O vacancy near the interface between amorphous HfO<sub>2</sub> and monolayer WSe<sub>2</sub>, HfO<sub>2</sub> on top, 2.5 Å from interface 1 in a-HfO<sub>2</sub>, coordinated by 3 Hf
functional: HISS
remark: one site in one model; a metastable level in HSE06; the same calculation in HSE06 missed its lab check
Fermi level at the +1/0 charge-state crossover, relative to the monolayer WSe<sub>2</sub> VBM: 1.64 eV

selenium vacancy near the interface of amorphous Al<sub>2</sub>O<sub>3</sub> on monolayer WSe<sub>2</sub>, 1.5 Å deep in single-layer WSe<sub>2</sub> (interface 2), W-coordinated site, CN = 3
functional: TASK
remark: one site in one model; the same calculation in HSE06 missed its lab check
Fermi level at the 0/-1 charge-state crossover, relative to the monolayer WSe<sub>2</sub> VBM: 1.32 eV